{"compound": "Mg₅Rh₆Si", "space_group": "Cmmm, orthorhombic", "system": "(010)-oriented surface, 12.9 Å film", "method": "r²SCAN", "mean NN distance [Å]": 2.550, "extent of the slab's atomic coordinates along the surface normal [Å]": 11.31, "closest atom–atom distance [Å]": 2.432}
{"compound": "lithium orthoniobate", "space_group": "I4/mmm, tetragonal", "system": "(100)-oriented surface, 8.2 Å film", "method": "HSE06", "mean NN distance [Å]": 1.939, "extent of the slab's atomic coordinates along the surface normal [Å]": 7.140, "closest atom–atom distance [Å]": 1.835}
{"compound": "YAgCuIn", "space_group": "F-43m, cubic", "system": "(110)-oriented surface, 9.5 Å film", "method": "r²SCAN", "mean NN distance [Å]": 2.857, "extent of the slab's atomic coordinates along the surface normal [Å]": 7.444, "closest atom–atom distance [Å]": 2.813}
{"compound": "Ti2VSi2Ge", "space_group": "Cmmm", "system": "(010) surface, 10.7 Å film", "method": "r²SCAN", "mean NN distance [Å]": 2.558, "extent of the slab's atomic coordinates along the surface normal [Å]": 8.995, "closest atom–atom distance [Å]": 2.503}
{"compound": "MgYPd₄Sn₂", "space_group": "R-3m, rhombohedral", "system": "(10-10)-oriented surface, 6.7 Å film", "method": "r²SCAN", "mean NN distance [Å]": 2.707, "extent of the slab's atomic coordinates along the surface normal [Å]": 5.856, "closest atom–atom distance [Å]": 2.556}
{"compound": "Pd₂Bi", "space_group": "Cmc2₁, orthorhombic", "system": "(010)-oriented surface, 18.2 Å film", "method": "r²SCAN", "mean NN distance [Å]": 2.759, "extent of the slab's atomic coordinates along the surface normal [Å]": 16.35, "closest atom–atom distance [Å]": 2.714}
{"compound": "Tl₂ZnSnSe₄", "space_group": "I-42m, tetragonal", "system": "(100)-oriented surface, 8.0 Å film", "method": "HSE06", "mean NN distance [Å]": 2.712, "extent of the slab's atomic coordinates along the surface normal [Å]": 6.794, "closest atom–atom distance [Å]": 2.478}
{"compound": "GaAl3N3As", "space_group": "P3m1", "system": "(11-20) surface, 8.2 Å film", "method": "r²SCAN", "mean NN distance [Å]": 1.929, "extent of the slab's atomic coordinates along the surface normal [Å]": 8.418, "closest atom–atom distance [Å]": 1.778}
{"compound": "Rh₈Sn", "space_group": "I4/mmm, tetragonal", "system": "(100)-oriented surface, 8.1 Å film", "method": "r²SCAN", "mean NN distance [Å]": 2.620, "extent of the slab's atomic coordinates along the surface normal [Å]": 6.625, "closest atom–atom distance [Å]": 2.549}
{"compound": "LaRhIn₂", "space_group": "Cmcm, orthorhombic", "system": "(001)-oriented surface, 11.9 Å film", "method": "r²SCAN", "mean NN distance [Å]": 2.728, "extent of the slab's atomic coordinates along the surface normal [Å]": 10.98, "closest atom–atom distance [Å]": 2.654}
{"compound": "Pb₂ZnO₂Cl₂", "space_group": "C2/m, monoclinic", "system": "ultrathin sheet, 1 layer", "method": "r2SCAN+rVV10", "mean NN distance [Å]": 2.232, "separation of the outermost nuclei along the surface normal [Å]": 3.614, "cell length a [Å]": 3.754, "b-axis lattice constant [Å]": 11.44}
{"compound": "AlSnS₂", "space_group": "R-3m, rhombohedral", "system": "(11-20)-oriented surface, 8.6 Å film", "method": "r²SCAN", "mean NN distance [Å]": 2.416, "extent of the slab's atomic coordinates along the surface normal [Å]": 7.340, "closest atom–atom distance [Å]": 2.254}